We ran DFT-r2SCAN on LuFe2CoC [P4/mmm] (remark: doubtful: two programs disagree under PBEsol) and found that its density of states within about 0.2 eV of the Fermi level is 0.811 states/eV per atom.
We ran DFT-PBEsol on Pb2Ge3C [Cm] (at 4 GPa) and found that its density of states within about 0.2 eV of the Fermi level is 0.132 states/eV per atom.
We ran HSE06+D3(BJ) on NbF4 [I4/mmm] (+1% biaxial strain in the (001) plane) and found that its density of states within about 0.2 eV of the Fermi level is 0.270 states/eV per atom, its energy relative to the unstrained cell is 2.783 meV/atom and its mean in-plane stress, positive in tension is 3.209 GPa.
We ran DFT-PBEsol on CuNiPt2 [P-1] and found that its density of states within about 0.2 eV of the Fermi level is 1.288 states/eV per atom, its spin polarisation near the Fermi level is -19.75 % and its largest spin moment on one atom is 0.466 μB.